Simulation summary

gaseous MnCp(CO)2(CNMe)⁻ (doublet, anion of: dicarbonyl(cyclopentadienyl)(methyl isocyanide)manganese) was studied in ωB97X-D3(BJ) (remark: the ion is at best metastable), where its zero-point energy equals 4.044 eV.